DFT results

[HSE06] InGa4P3As2 [I-4m2], neutral interstitial P (P_i), 30-atom supercell, referenced to the pure elements (remark: doubtful: it includes the strain energy of another functional's geometry): formation energy E_f = 3.57 eV
[PET-MAD-S 1.6 (machine-learned potential)] Ti5NbCN5 [P3m1], neutral missing Ti atom (V_Ti) (site 5 of 5), 48-atom supercell, referenced to the pure elements: formation energy E_f = 2.75 eV